{"compound": "NpHfSe4", "space_group": "Imma", "method": "r²SCAN+rVV10", "formation energy per atom [eV per atom]": -1.5}
{"compound": "Rb₂CdPd₃F₁₂", "space_group": "C2/m", "method": "r²SCAN", "nearest-neighbour Pd–F distance [Å]": 1.93, "nearest-neighbour Cd–F distance [Å]": 2.21, "nearest-neighbour Rb–F distance [Å]": 3.04}